[PET-OMat-S (machine-learned potential)] Ti6SnGePt in P-6: polycrystalline shear wave velocity = 2.632 km/s, Debye temperature derived from elastic moduli = 338.3 K
[PET-OMat-S (machine-learned potential)] CdZnAg₂Sc₄ in C2/m, #12: polycrystalline shear wave velocity = 2.337 km/s, Debye temperature derived from elastic moduli = 284.6 K
[DFT (PBEsol)] Mg2CdZn2Se5 in Imm2: polycrystalline shear wave velocity = 2.048 km/s, Debye temperature derived from elastic moduli = 234.5 K
[PET-MAD-S 1.6+D3(BJ) (machine-learned potential)] BaSr2TaN3 in Amm2: polycrystalline shear wave velocity = 2.342 km/s, Debye temperature derived from elastic moduli = 283.8 K
[DFT (PBEsol)] PbZnSe₂ in P4/mmm, #123: polycrystalline shear wave velocity = 1.892 km/s, Debye temperature derived from elastic moduli = 218.8 K
[DFT (PBEsol)] Pt₅Co in P6̄2m, #189: polycrystalline shear wave velocity = 1.934 km/s, Debye temperature derived from elastic moduli = 266.2 K
[DFT (r2SCAN)] Nb₂TaSi₄Ge₂ in P1, #1: polycrystalline shear wave velocity = 4.288 km/s, Debye temperature derived from elastic moduli = 570.2 K
[PET-OMAD-S+D3(BJ) (machine-learned potential)] Rb4K4Ag4AsP3 in Cm: polycrystalline shear wave velocity = 1.887 km/s, Debye temperature derived from elastic moduli = 208.4 K